the reaction SiH4* → SiH3* + H* on Rh(111) precovered with 1.3 acac per nm², 1.57 nm² cell, acac: acetylacetonate
functional: harmonic transition-state theory on RPBE//rev-vdW-DF2
remark: it may split as it lands; the path may rise further; only an estimate, as no saddle converged; further bonds break past the saddle; the reactant is unbound in this method, so this means little
lg(k_fwd/s⁻¹) at 200 °C: 12.3
lg(k_fwd/s⁻¹) at 300 °C: 12.3
lg(k_fwd/s⁻¹) at 400 °C: 12.3

a-InGaZnO4 cooled at a rate of 270 × 10¹² K/s, Ga atom (bonded to 4 O; 3.36 Å from the defect) at interstitial H (charge +1; as a hydroxyl; nearest metals Zn at 2.6 Å, In at 2.6 Å, In at 2.7 Å, Ga at 3.4 Å and Ga at 3.4 Å)
functional: r²SCAN
remark: such values missed their lab check; a learned potential made the glass; the sign means little, as η is near 1
⁷¹Ga NMR quadrupolar coupling parameter C_Q: 12.6 MHz
electric-field-gradient (EFG) asymmetry η: 0.95